Computed values

HSE06 ΔSCF on r2SCAN+rVV10 geometries gives a Mo atom (in ClMoO2; bonded to 2 O and Cl, and to Ge of the surface) of the adsorbed product of the step Ge-H* + MoO2Cl2 → Ge-MoO2Cl* + HCl on H/Ge(111) (1 ML, one H on each top Ge) (adsorbed at a surface density of 0.80 × 10¹⁴ per cm²) (remark: not checked against measurements; the product may have lower forms; less sure, as electrons probably drifted into a level that the hole pulls down; less sure for a transition metal in a compound) a chemical shift of the molybdenum 3d5/2 binding energy relative to Mo with 2 O and 2 Cl neighbours in MoO2Cl2 vapour of -4.33 eV.